Computed values

crystal, symmetry, functional, G-modulus [GPa], Young modulus [GPa]
rhombohedral CuMnCl3, R-3, r²SCAN+U, 10, 25